SnGeS2, two-dimensional crystal | DFT (PBEsol) | mixing energy relative to isostructural GeS and SnS sheets: 4.238 meV/atom
SnGe3S4, two-dimensional crystal | MACE-MPA-0 (machine-learned potential) | mixing energy relative to isostructural GeS and SnS sheets: -0.297 meV/atom
Sn3GeS4, two-dimensional crystal | HSE06 hybrid DFT (remark: doubtful: it includes the strain energy of another functional's geometry) | mixing energy relative to isostructural GeS and SnS sheets: 3.719 meV/atom